a-Al2O3 with OH coverage of 7.2 nm⁻², Al atom (in C6H19AlN3; bonded to 3 N, and to O of the surface) of reacted Al(NMe2)3 (turned into C6H19AlN3 (with H from the slab, on Al and O)), coverage 0.90 per nm² / HSE06 ΔSCF on r²SCAN+rVV10 geometries (remark: its lab check passed, but had no case like this; one small patch, and a learned potential made the glass; the surface is metastable, as it has a lower form; other products may be lower) / E_B(Al 2p3/2) − E_B(substrate Al 2p3/2): 0.09 eV